wurtzite GaN [P63mc], Fe on Ga's site next to Sc on Ga's site, charge 0, spin 5/2, about C1 symmetry, nucleus: Ga with 4 N at 1.94 to 1.96 Å, 3.2 Å from the atom with the most spin | r2SCAN on HSE06 geometries | ⁶⁹Ga quadrupolar coupling constant CQ: -5.07 MHz | local spin population from Voronoi analysis: 0.012 electrons